## 4H-silicon carbide, H interstitial defect neighboring a vacancy on the Si sublattice, 4H polytype, charge 0, spin 3/2, on the hexagonal site of Si, about C3v symmetry, nucleus: C with 4 Si at 1.88 to 1.89 Å, 2.91 Å from the atom with the most spin, mean of 3 alike
HSE06 hybrid DFT results
remark: a state with opposed spins is lower; not HSE06's ground state
isotropic ¹³C hyperfine coupling constant: 5.67 MHz
anisotropic ¹³C HFC A_aniso (A∥ = A_iso + 2A_aniso): 1.59 MHz
Voronoi atomic spin population ρ: 0.042 electrons
spin-up minus spin-down s occupation in the atom's PAW sphere: 0.003 electrons
atomic p spin population ρ_p (PAW sphere): 0.024 electrons